{"compound": "decomposition of adsorbed RuO(Me-amd) to adsorbed Ru(Me-amd) and adsorbed O on ruthenium (10-11)", "system": "Me-amd: N,N'-dimethylacetamidinate", "method": "rev-vdW-DF2", "remark": "this method puts whole depositions too far uphill", "reaction energy at infinite separation of the adsorbed species [eV]": 0.04}